Calculated properties

Formula, Functional, r_Ti–H (new bond in product 1) [Å], MBO of the newly formed Ti–H bond in product 1, Hirshfeld atomic charge of titanium in product 1 [e], Al–Cl internuclear separation for the new bond in the second-listed product [Å], Mayer bond order of the second product's new aluminum–chlorine bond, Hirshfeld charge at the Al center of the second product [e]
gas-phase ligand exchange TiHCpCl2 + AlH3 → TiH2CpCl + AlH2Cl, ωB97X-D3(BJ), 1.68, 0.94, 0.34, 2.10, 1.18, 0.52